First-principles data

barium strontium chromium oxide BaSrCrO₄ (space group P2₁/m, No. 11); HSE06; computed least direct gap 3.57 eV
Sr-Cu-Ag compound SrCu₂Ag (space group R3m, No. 160); r2SCAN; mean Bader basin volume (Sr) 21.3 Å³; mean Bader basin volume (Cu) 19.6 Å³; mean Bader basin volume (Ag) 25.8 Å³
yttrium nickel germanide Y₃Ni₄Ge₄ (space group Immm, No. 71); r2SCAN; mean Bader charge (Y) 1.74 e; mean Bader charge (Ni) -0.58 e; mean Bader charge (Ge) -0.73 e
C₁₂H₁₇NO₅S (space group P1̄, No. 2); r2SCAN+rVV10 shifted to the HSE06 gap; refractive index at 589 nm (at 36° from a) 1.57; refractive index at 589 nm (at 38° from c) 1.76; refractive index at 589 nm (at 52° from b) 1.81
potassium hafnium sulfide K₂Hf₂S₅ (space group C2/c, No. 15); HSE06; computed band gap 3.1 eV
cesium bismuth indium bromide CsBiIn₂Br₆ (space group R3, No. 146); r2SCAN shifted to the HSE06 gap + spin-orbit coupling; refractive index at 589 nm (across c) 2.39; refractive index at 589 nm (along c) 2.70
cobalt palladium arsenide CoPd₅As (space group P4/mmm, No. 123); r2SCAN; volume 15 Å³ per atom
strontium uranium oxide SrUO₄ (space group Pbcm, No. 57); r2SCAN; mean Bader charge (Sr) 1.67 e; mean Bader charge (U) 2.99 e; mean Bader charge (O) -1.17 e